Co-Ni-Cu compound Co₂Ni₅Cu₂ [C2/m]
functional: r2SCAN
bare plasma frequency ω_pl: 5.91 eV
root mean square (RMS) electron velocity on the Fermi surface: 4.28 ×10⁵ m/s
resistivity–mean free path product (ρλ): 8.95 ×10⁻¹⁶ Ω m²
minimum unscreened plasma frequency: 5.84 eV
maximum plasma frequency: 6.03 eV
ρλ along the most favorable axis: 8.43 ×10⁻¹⁶ Ω m²

AsBa₂GeP [P2₁/m]
functional: r2SCAN+rVV10
bare plasma frequency ω_pl: 2.61 eV
root mean square (RMS) electron velocity on the Fermi surface: 5.12 ×10⁵ m/s
resistivity–mean free path product (ρλ): 41.0 ×10⁻¹⁶ Ω m²
minimum unscreened plasma frequency: 0.90 eV
maximum plasma frequency: 4.19 eV
ρλ along the most favorable axis: 17.1 ×10⁻¹⁶ Ω m²

Zr₂Co₅B₄ (zirconium cobalt boride) [Fmmm]
functional: r2SCAN
bare plasma frequency ω_pl: 3.18 eV
root mean square (RMS) electron velocity on the Fermi surface: 3.12 ×10⁵ m/s
resistivity–mean free path product (ρλ): 16.7 ×10⁻¹⁶ Ω m²
minimum unscreened plasma frequency: 2.91 eV
maximum plasma frequency: 3.43 eV
ρλ along the most favorable axis: 15.5 ×10⁻¹⁶ Ω m²

Mn-Rh-Zn compound MnRh₂Zn [Fm3̄m]
functional: r2SCAN
bare plasma frequency ω_pl: 4.33 eV
root mean square (RMS) electron velocity on the Fermi surface: 4.13 ×10⁵ m/s
resistivity–mean free path product (ρλ): 11.6 ×10⁻¹⁶ Ω m²

Hf-Ti-Mo-Al compound HfTiMoAl [P4mm]
functional: r2SCAN
bare plasma frequency ω_pl: 4.15 eV
root mean square (RMS) electron velocity on the Fermi surface: 4.64 ×10⁵ m/s
resistivity–mean free path product (ρλ): 13.7 ×10⁻¹⁶ Ω m²
minimum unscreened plasma frequency: 3.36 eV
maximum plasma frequency: 4.50 eV
ρλ along the most favorable axis: 11.7 ×10⁻¹⁶ Ω m²

Sr-La-In compound SrLa₂In₂ [P4/mbm]
functional: r2SCAN
bare plasma frequency ω_pl: 2.06 eV
root mean square (RMS) electron velocity on the Fermi surface: 2.95 ×10⁵ m/s
resistivity–mean free path product (ρλ): 36.0 ×10⁻¹⁶ Ω m²
minimum unscreened plasma frequency: 1.40 eV
maximum plasma frequency: 2.97 eV
ρλ along the most favorable axis: 18.2 ×10⁻¹⁶ Ω m²

CaNiAs₂ (calcium nickel arsenide) [Cmcm]
functional: r2SCAN
bare plasma frequency ω_pl: 4.48 eV
root mean square (RMS) electron velocity on the Fermi surface: 6.49 ×10⁵ m/s
resistivity–mean free path product (ρλ): 17.2 ×10⁻¹⁶ Ω m²
minimum unscreened plasma frequency: 2.62 eV
maximum plasma frequency: 5.77 eV
ρλ along the most favorable axis: 11.8 ×10⁻¹⁶ Ω m²

As₂N₃Sr₈ [C2/m]
functional: r2SCAN+rVV10
bare plasma frequency ω_pl: 0.96 eV
root mean square (RMS) electron velocity on the Fermi surface: 3.16 ×10⁵ m/s
resistivity–mean free path product (ρλ): 200 ×10⁻¹⁶ Ω m²
minimum unscreened plasma frequency: 0.78 eV
maximum plasma frequency: 1.14 eV
ρλ along the most favorable axis: 119 ×10⁻¹⁶ Ω m²